LaCoSeO6 (space group P312), at 300 K | r²SCAN+U | frequency below which heat is carried (50%) 84 cm-1 | frequency below which heat is carried (90%) 315 cm-1